Computed values

At the r²SCAN+rVV10 level, C10H11MnO3 (space group P2_1/m, monoclinic) shows an electron effective mass mn* (density of states) of 7.4 mₑ, a conduction band effective density of states Nc at 300 K of 5e+20 cm⁻³, an energy of the next conduction band above the lowest one of 0.00 eV, a valence-band hole effective mass of 15 mₑ, a mh* (DOS) of 13 mₑ and a 300 K effective density of valence-band states NV of 1.2e+21 cm⁻³.

According to r²SCAN+rVV10, Pb2Rb2CsBr7 (space group C2/m, monoclinic) has an electron effective mass mn* (density of states) of 0.94 mₑ, a conduction band effective density of states Nc at 300 K of 2.3e+19 cm⁻³, an energy of the next conduction band above the lowest one of 0.00 eV, a valence-band hole effective mass of 0.34 mₑ, a mh* (DOS) of 0.63 mₑ and a 300 K effective density of valence-band states NV of 1.3e+19 cm⁻³.

At the r²SCAN+rVV10 level, (NH4)2PdCl6 (space group Fm-3m) shows an electron effective mass mn* (density of states) of 1.3 mₑ, a conduction band effective density of states Nc at 300 K of 3.7e+19 cm⁻³, an energy of the next conduction band above the lowest one of 0.88 eV, a valence-band hole effective mass of 1.8 mₑ, a mh* (DOS) of 7.6 mₑ and a 300 K effective density of valence-band states NV of 5.3e+20 cm⁻³.

At the r²SCAN level, Cd2Si2As3P (space group C2, monoclinic) shows an electron effective mass mn* (density of states) of 0.16 mₑ, a conduction band effective density of states Nc at 300 K of 1.6e+18 cm⁻³, an energy of the next conduction band above the lowest one of 0.09 eV, a valence-band hole effective mass of 0.32 mₑ, a mh* (DOS) of 0.35 mₑ and a 300 K effective density of valence-band states NV of 5.2e+18 cm⁻³.

According to r²SCAN+rVV10, InGeSe3 (space group P-31m, trigonal) has an electron effective mass mn* (density of states) of 0.14 mₑ, a conduction band effective density of states Nc at 300 K of 1.3e+18 cm⁻³, an energy of the next conduction band above the lowest one of 0.61 eV, a valence-band hole effective mass of 0.88 mₑ, a mh* (DOS) of 3.5 mₑ and a 300 K effective density of valence-band states NV of 1.7e+20 cm⁻³.

At the r²SCAN+U level, VCs3F6 (space group P2_1/c, monoclinic) shows an electron effective mass mn* (density of states) of 16 mₑ, a conduction band effective density of states Nc at 300 K of 1.7e+21 cm⁻³, an energy separation to the next conduction band of the same spin of 0.00 eV, a separation between Ec↑ and Ec↓ of 1.22 eV, a mh* (DOS) of 27 mₑ and a 300 K effective density of valence-band states NV of 3.6e+21 cm⁻³.

At the r²SCAN+rVV10 level, K5RbCl6 (space group C2/m, monoclinic) shows an electron effective mass mn* (density of states) of 0.44 mₑ, a conduction band effective density of states Nc at 300 K of 7.4e+18 cm⁻³, an energy of the next conduction band above the lowest one of 1.92 eV, a valence-band hole effective mass of 3.7 mₑ, a mh* (DOS) of 6.8 mₑ and a 300 K effective density of valence-band states NV of 4.5e+20 cm⁻³.

At the r²SCAN level, RhHgLi2F8 (space group Cmmm, orthorhombic) shows an electron effective mass mn* (density of states) of 27 mₑ, a conduction band effective density of states Nc at 300 K of 3.6e+21 cm⁻³, an energy separation to the next conduction band of the same spin of 2.00 eV, a valence-band hole effective mass of 6.5 mₑ, a mh* (DOS) of 15 mₑ and a 300 K effective density of valence-band states NV of 1.4e+21 cm⁻³.

At the r²SCAN level, TiZrSr2O6 (space group I4/m, tetragonal) shows an electron effective mass mn* (density of states) of 2.7 mₑ, a conduction band effective density of states Nc at 300 K of 1.1e+20 cm⁻³, an energy of the next conduction band above the lowest one of 0.00 eV, a valence-band hole effective mass of 2.1 mₑ, a mh* (DOS) of 7.9 mₑ and a 300 K effective density of valence-band states NV of 5.5e+20 cm⁻³.

According to r²SCAN+U, CoMgCuF6 (space group C2/c, monoclinic) has an electron effective mass mn* (density of states) of 7.6 mₑ, a conduction band effective density of states Nc at 300 K of 5.3e+20 cm⁻³, an energy separation to the next conduction band of the same spin of 0.01 eV, a separation between Ec↑ and Ec↓ of 2.64 eV, a valence-band hole effective mass of 11 mₑ and a mh* (DOS) of 8.2 mₑ.

At the r²SCAN+rVV10 level, GeP2Se6 (space group R3) shows an electron effective mass mn* (density of states) of 0.22 mₑ, a conduction band effective density of states Nc at 300 K of 2.5e+18 cm⁻³, an energy of the next conduction band above the lowest one of 2.21 eV, a valence-band hole effective mass of 1.5 mₑ, a mh* (DOS) of 5.4 mₑ and a 300 K effective density of valence-band states NV of 3.1e+20 cm⁻³.

At the r²SCAN+rVV10 level, gold(I) chloride (AuCl) (space group I4_1/amd, tetragonal) shows an electron effective mass mn* (density of states) of 0.19 mₑ, a conduction band effective density of states Nc at 300 K of 2.1e+18 cm⁻³, an energy of the next conduction band above the lowest one of 0.23 eV, a valence-band hole effective mass of 0.56 mₑ, a mh* (DOS) of 0.90 mₑ and a 300 K effective density of valence-band states NV of 2.1e+19 cm⁻³.

According to r²SCAN+rVV10, C10H12N4OS (space group P-1, triclinic) has an electron effective mass mn* (density of states) of 5.0 mₑ, a conduction band effective density of states Nc at 300 K of 2.8e+20 cm⁻³, an energy of the next conduction band above the lowest one of 0.19 eV, a valence-band hole effective mass of 6.4 mₑ, a mh* (DOS) of 8.1 mₑ and a 300 K effective density of valence-band states NV of 5.8e+20 cm⁻³.

According to r²SCAN, neodymium oxysulfide (Nd2O2S) (space group P-3m1, trigonal) has an electron effective mass mn* (density of states) of 1.0 mₑ, a conduction band effective density of states Nc at 300 K of 2.7e+19 cm⁻³, an energy of the next conduction band above the lowest one of 2.07 eV, a valence-band hole effective mass of 1.3 mₑ, a mh* (DOS) of 2.8 mₑ and a 300 K effective density of valence-band states NV of 1.2e+20 cm⁻³.

At the r²SCAN+U level, YFePoO6 (space group P-31c) shows an electron effective mass mn* (density of states) of 1.0 mₑ, a conduction band effective density of states Nc at 300 K of 2.6e+19 cm⁻³, an energy separation to the next conduction band of the same spin of 0.03 eV, a valence-band hole effective mass of 8.5 mₑ, a mh* (DOS) of 10 mₑ and a 300 K effective density of valence-band states NV of 7.9e+20 cm⁻³.

According to r²SCAN, CsBa2PuO5 (space group Immm) has an electron effective mass mn* (density of states) of 14 mₑ, a conduction band effective density of states Nc at 300 K of 1.3e+21 cm⁻³, an energy separation to the next conduction band of the same spin of 0.07 eV, a separation between Ec↑ and Ec↓ of 0.52 eV, a valence-band hole effective mass of 3.1 mₑ and a mh* (DOS) of 2.5 mₑ.